Simulation summary

compound, symmetry, system, functional, remark, result
Ca3Al2P4, #15, -, r2SCAN meta-GGA, -, lattice thermal conductivity in its best direction at 300 K by the Boltzmann equation in r2SCAN 2.93 W/(m K)
gamma-copper(II) molybdate, #2, -, Boltzmann equation in r2SCAN+U, without scattering by spins, ratio of the best direction's lattice thermal conductivity to the worst's at 300 K by the Boltzmann equation in r2SCAN+U 3.00; lattice thermal conductivity in its worst direction at 300 K by the Boltzmann equation in r2SCAN+U 1.33 W/(m K); mean lattice thermal conductivity in r2SCAN+U at 300 K 3.01 W/(m K)
SbTe2S6, #12, -, vdW-DF-cx, -, calculated band gap 0.00 eV
Zn2SiSe4, I-42m, -, "AMSET without the carriers' screening of phonons (r2SCAN's bands fitted to HSE06's, with spin-orbit coupling)", -, share of polar phonons in the pure crystal's scattering of holes at 600 K 92 %; ratio of the best axis's peak power factor with holes at 600 K by AMSET to the worst axis's at that doping 1.5; peak power factor with holes at 600 K by AMSET along the best axis 18.6 μW/(cm K²); conductivity with 10¹⁹ holes per cm³ at 600 K by AMSET 7 S/cm; mobility with 10¹⁹ holes per cm³ at 600 K by AMSET 4 cm²/(V s)
1T-LiTiS2, P-3m1, (10-12) surface, r2SCAN+rVV10, -, work function 4.07 eV
Ti3GaC4, #221, -, DFT (PBEsol), -, volume 10.1 Å³/atom
HfVMo(211) surface, #74, -, r2SCAN meta-GGA, -, surface energy 2.61 J/m2
La3BiO7, #2, "temperature: 300, mass of: La, mass: 209.0", "Boltzmann equation in PET-MAD, on a structure that the potential relaxed and DFT didn't, with La's mass set to 209", -, "mean lattice thermal conductivity at 300 K by the Boltzmann equation in a learned potential, with one element's mass changed 2.65 W/(m K); lattice thermal conductivity in its best direction at 300 K by the Boltzmann equation in a learned potential, with one element's mass changed 2.92 W/(m K); lattice thermal conductivity in its worst direction at 300 K by the Boltzmann equation in a learned potential, with one element's mass changed 2.32 W/(m K); ratio of the best direction's lattice thermal conductivity to the worst's at 300 K by the Boltzmann equation in a learned potential, with one element's mass changed 1.26; mean lattice thermal conductivity with one isotope of each element at 300 K by the Boltzmann equation in a learned potential, with one element's mass changed 2.65 W/(m K); mean width of the phonons, as a share of their frequency, at 300 K by the Boltzmann equation in a learned potential, with one element's mass changed 3.14 %"